With LAK, we obtain for alpha-Cs3Sb2Cl9 [P321] (at 2 GPa) a CBM effective mass of 0.53 m_0.